DFT results

DFT-r2SCAN run on rhombohedral ScY3O6 in R-3 finished: V/N = 14.1 A^3/atom
r2SCAN with HSE06 band edges run on monoclinic In2Sr2O5 in C2/m, native strontium interstitial (Sr_{i}) (remark: further charges may be stable) finished: no. of unpaired electrons for defect charge +2 = 0.00, no. of unpaired electrons for defect charge +1 = 1
r2SCAN with HSE06 band edges run on orthorhombic BaSi6ON8 in Imm2, potassium on the barium site (KBa) (remark: further charges may be stable) finished: emission linewidth at 300 K for electron capture by the 0 charge state = 0.69 eV
r2SCAN with HSE06 band edges run on cubic AlRhFeTi in F-43m, vacant rhodium site (VRh) finished: charge-state transition level (0/−) referenced to the VBM = 0.00 eV, charge-state transition level (0/−) under the CBM = 1.29 eV, charge-state transition level (−/2−) referenced to the VBM = 0.01 eV, charge-state transition level (−/2−) under the CBM = 1.28 eV, charge-state transition level (2−/3−) referenced to the VBM = 0.02 eV, charge-state transition level (2−/3−) under the CBM = 1.27 eV
DFT-r2SCAN run on monoclinic CrMg5S6 in C2/m, (1 0 -1) surface, outermost layer S, subsurface Mg5CrS4 finished: calculated surface electronic gap = 0.15 eV
DFT-r2SCAN run on monoclinic Sc2BaSi3O10 in P2_1/m, neutral vacant scandium site (VSc), in the scandium-rich limit finished: unrelaxed formation energy E_f = 16.73 eV, change in total magnetic moment = 1 μ_B
r2SCAN+rVV10 run on monoclinic V2Se9 in C2/c, (1 1 -1) surface, outermost layer Se, subsurface Se and Se, from the bulk band edges finished: CBM depth below vacuum = 4.17 eV
DFT-r2SCAN run on gadolinium aluminate perovskite, neutral vacant gadolinium site (VGd), in the gadolinium-rich limit finished: formation energy E_f = 13.55 eV